DFT results

1. Al(CH₃)* + H* → Al* + CH₄* on the Al-terminated Al₃Ta(110) surface: harmonic transition-state theory on RPBE//rev-vdW-DF2 common logarithm of the rate constant of the back reaction in s⁻¹ per site, at 300 °C and unit coverages -6.9
2. the reaction Si2H6* → SiH3SiH2* + H* on Si-terminated tetragonal MoSi2(112) precovered with 7.3 O per nm², 1.24 nm² cell: harmonic transition-state theory on RPBE//rev-vdW-DF2 (remark: the surface itself rearranges; the layer rearranges into a lower form than its reference; the layer has a lower arrangement that the search missed; counts from the reactant's rearranged layer; may include a further rebuilding of the surface; a lower path may have been missed) common logarithm of the rate constant of the back reaction in s⁻¹ per site, at 300 °C and unit coverages 1.5
3. *SiH₃N(C(CH₃)(NCH₃))(CH₃) → *SiH₂N(C(CH₃)(NCH₃))(CH₃) + *H over Ru(101̄5): harmonic transition-state theory on optB88-vdW//rev-vdW-DF2 (remark: the same calculation in rev-vdW-DF2 missed its lab check on barriers; it probably has a faster way to split) common logarithm of the rate constant of the back reaction in s⁻¹ per site, at 300 °C and unit coverages 9.6, log10 of the fraction of gas-phase collisions with the surface that lead to reaction at 300 °C 0.0
4. reaction cyclo[CH(SiH3)CHCHCHCH]* → (Cp)* + SiH3* on Sc/Si-terminated ScSi(010) (axes c < a < b): harmonic transition-state theory on rev-vdW-DF2 (remark: this method missed its lab check on barriers) common logarithm of the rate constant of the back reaction in s⁻¹ per site, at 300 °C and unit coverages 1.7, log10 of the fraction of gas-phase collisions with the surface that lead to reaction at 300 °C 0.0
5. surface reaction SiIN(C(CH₃)(NCH(CH₃)₂))(CH(CH₃)₂)(ads) → SiN(C(CH₃)(NCH(CH₃)₂))(CH(CH₃)₂)(ads) + I(ads) on NiSi(111) with Ni/Si termination: harmonic transition-state theory on RPBE//rev-vdW-DF2 (remark: the saddle has no imaginary mode on a rigid slab) common logarithm of the rate constant of the back reaction in s⁻¹ per site, at 300 °C and unit coverages -1.9
6. reaction RuCl₄* + H* → RuCl₃* + HCl* on Al-terminated RuAl(100): harmonic transition-state theory on rev-vdW-DF2 (remark: this method missed its lab check on barriers; a bond is so stretched that an adsorbate may be little more than its pieces; only an estimate, as no saddle converged) common logarithm of the rate constant of the back reaction in s⁻¹ per site, at 300 °C and unit coverages 3.0
7. the reaction TiCp2* → Ti(Cp)* + (Cp)* on Si-terminated C54-TiSi2(111): harmonic transition-state theory on rev-vdW-DF2 (remark: this method missed its lab check on barriers; the surface itself rearranges; DFT didn't follow the whole path) common logarithm of the rate constant of the back reaction in s⁻¹ per site, at 300 °C and unit coverages -1.2
8. SiH₃OC(CH₃)(CHC(CH₃)(O))* → SiH₂OC(CH₃)(CHC(CH₃)(O))* + H* on the Si-terminated IrSi(011) surface (b < a < c): harmonic transition-state theory on RPBE//rev-vdW-DF2 (remark: the saddle has no imaginary mode on a rigid slab; it probably has a faster way to split; the saddle is mainly another motion than the bond's breaking) common logarithm of the rate constant of the back reaction in s⁻¹ per site, at 300 °C and unit coverages -5.7, log10 of the fraction of gas-phase collisions with the surface that lead to reaction at 300 °C -7.2
9. elementary step CH₃C(CH₂)(CH₃)N* + * → CH₃C(CH₃)N* + CH₂* on Si-terminated TaSi₂(101̄2): harmonic transition-state theory on r²SCAN+rVV10//rev-vdW-DF2 (remark: the same calculation in rev-vdW-DF2 missed its lab check on barriers; the surface itself rearranges; the barrier may be far too high, as the path may not begin at the reactant's lowest pose) common logarithm of the rate constant of the back reaction in s⁻¹ per site, at 300 °C and unit coverages 2.6
10. elementary step Co(CH₂CHCH₂)(CO)₃* + * → Co(CO)₃* + CH₂CHCH₂* on Si-terminated CoSi₂(111): harmonic transition-state theory on RPBE//rev-vdW-DF2 (remark: DFT didn't follow the whole path) common logarithm of the rate constant of the back reaction in s⁻¹ per site, at 300 °C and unit coverages -5.6, log10 of the fraction of gas-phase collisions with the surface that lead to reaction at 300 °C -17.0
11. AlFI₃* → AlI₃* + F* on Al/Rh-terminated RhAl(110): harmonic transition-state theory on optB88-vdW//rev-vdW-DF2 (remark: the same calculation in rev-vdW-DF2 missed its lab check on barriers; only an estimate, as no saddle converged; further bonds break past the saddle) common logarithm of the rate constant of the back reaction in s⁻¹ per site, at 300 °C and unit coverages 9.3
12. the reaction HCl* → Cl* + H* on Ir(111) precovered with 5.8 O per nm², 1.03 nm² cell: harmonic transition-state theory on optB88-vdW//rev-vdW-DF2 (remark: the same calculation in rev-vdW-DF2 missed its lab check on clean surfaces' barriers) common logarithm of the rate constant of the back reaction in s⁻¹ per site, at 300 °C and unit coverages 5.9
13. elementary step Al(CH₃)₃* + ScCl₃* → Al(CH₃)₃Cl* + ScCl₂* on Al/Sc-terminated Al₃Sc(111): harmonic transition-state theory on optB88-vdW//rev-vdW-DF2 (remark: the same calculation in rev-vdW-DF2 missed its lab check on barriers; an adsorbate has partly split; a lower minimum than the products' lies just after the saddle; only an estimate, as no saddle converged) common logarithm of the rate constant of the back reaction in s⁻¹ per site, at 300 °C and unit coverages 10.5
14. elementary step SiBrCl₃* + * → SiCl₃* + Br* on tetragonal WSi₂(112) with Si termination: harmonic transition-state theory on RPBE//rev-vdW-DF2 common logarithm of the rate constant of the back reaction in s⁻¹ per site, at 300 °C and unit coverages -6.6, log10 of the fraction of gas-phase collisions with the surface that lead to reaction at 300 °C -12.1
15. dissociation of adsorbed MoO₂I₂ into adsorbed MoOI₂ and O on Mo(321): harmonic transition-state theory on rev-vdW-DF2 (remark: this method missed its lab check on barriers; a bond is so stretched that an adsorbate may be little more than its pieces; it probably has a faster way to split; further bonds break past the saddle) common logarithm of the rate constant of the back reaction in s⁻¹ per site, at 300 °C and unit coverages 4.6
16. reaction AlH(acac)* → Al(acac)* + H* on Al/Ir-terminated IrAl(110), acac: acetylacetonate: harmonic transition-state theory on rev-vdW-DF2 (remark: this method missed its lab check on barriers) common logarithm of the rate constant of the back reaction in s⁻¹ per site, at 300 °C and unit coverages 11.2
17. the reaction Ti(NH2)(Cp)* + H* → Ti(NH2)* + CpH* on N/Ti-terminated TiN(100): harmonic transition-state theory on RPBE//rev-vdW-DF2 (remark: only an estimate, as no saddle converged) common logarithm of the rate constant of the back reaction in s⁻¹ per site, at 300 °C and unit coverages 11.6
18. decomposition of adsorbed Mo(HCl)(NH₂)Cl to adsorbed Mo(NH₂)Cl and HCl over the Mo/N-terminated (001) surface of β-Mo₂N: harmonic transition-state theory on r²SCAN+rVV10//rev-vdW-DF2 (remark: the same calculation in rev-vdW-DF2 missed its lab check on barriers; the program warned about an electronic state; only an estimate, as no saddle converged) common logarithm of the rate constant of the back reaction in s⁻¹ per site, at 300 °C and unit coverages 11.3
19. SiClI_ad → SiI_ad + Cl_ad on δ-Ni₂Si (100) (Ni-terminated, axes b < a < c): harmonic transition-state theory on rev-vdW-DF2 (remark: this method missed its lab check on barriers; a bond is so stretched that an adsorbate may be little more than its pieces) common logarithm of the rate constant of the back reaction in s⁻¹ per site, at 300 °C and unit coverages 6.9
20. TiF₄* + AlCl₂* -> AlCl₂F* + TiF₃* on γ-TiAl(110) with Al termination: harmonic transition-state theory on r²SCAN+rVV10//rev-vdW-DF2 (remark: the same calculation in rev-vdW-DF2 missed its lab check on barriers; the energy of spin polarization is rev-vdW-DF2's; the slab's lower magnetic state isn't used) common logarithm of the rate constant of the back reaction in s⁻¹ per site, at 300 °C and unit coverages 12.3
21. reaction CuH* + H* → Cu* + H2* on Al-terminated θ-CuAl2(001): harmonic transition-state theory on r²SCAN+rVV10//rev-vdW-DF2 (remark: the same calculation in rev-vdW-DF2 missed its lab check on barriers; the surface itself rearranges; the saddle is only one stage's, and another may be higher; DFT didn't follow the whole path) common logarithm of the rate constant of the back reaction in s⁻¹ per site, at 300 °C and unit coverages 8.3
22. CH₂C(O)CHC(CH₂)O* ⟶ CH₂CCHC(CH₂)O* + O* at the Si-terminated (011) facet of PtSi (lattice constants b < a < c): harmonic transition-state theory on optB88-vdW//rev-vdW-DF2 (remark: the same calculation in rev-vdW-DF2 missed its lab check on barriers; the surface itself rearranges; the barrier may be too low, as DFT didn't follow the whole path) common logarithm of the rate constant of the back reaction in s⁻¹ per site, at 300 °C and unit coverages 4.0
23. reaction Co(CH3CH(CH3)NCHCHNC(CH3)CH3)(iPr-dad)* → Co(iPr-dad)* + CH3CH(CH3)NCHCHNC(CH3)CH3* on Al/Co-terminated CoAl(110), iPr-dad: 1,4-diisopropyl-1,4-diazabutadiene: harmonic transition-state theory on rev-vdW-DF2 (remark: this method missed its lab check on barriers; the barrier may be far too high, as the path may not begin at the reactant's lowest pose) common logarithm of the rate constant of the back reaction in s⁻¹ per site, at 300 °C and unit coverages -3.9
24. dissociation of adsorbed RhCl(PF₃)₂ into adsorbed Rh(PF₃)₂ and Cl on Rh(211): harmonic transition-state theory on optB88-vdW//rev-vdW-DF2 (remark: the same calculation in rev-vdW-DF2 missed its lab check on barriers; it probably has a faster way to split) common logarithm of the rate constant of the back reaction in s⁻¹ per site, at 300 °C and unit coverages 6.6, log10 of the fraction of gas-phase collisions with the surface that lead to reaction at 300 °C 0.0
25. the reaction WO2Cl2* + H* → WO2Cl* + HCl* on W(110): harmonic transition-state theory on r²SCAN+rVV10//rev-vdW-DF2 (remark: the same calculation in rev-vdW-DF2 missed its lab check on barriers; probably too high; no saddle, and the path may rise further) common logarithm of the rate constant of the back reaction in s⁻¹ per site, at 300 °C and unit coverages 9.0
26. elementary step SiHF* + * → SiF* + H* on NbSi₂(101̄2) with Si termination: harmonic transition-state theory on optB88-vdW//rev-vdW-DF2 (remark: the same calculation in rev-vdW-DF2 missed its lab check on barriers) common logarithm of the rate constant of the back reaction in s⁻¹ per site, at 300 °C and unit coverages 9.1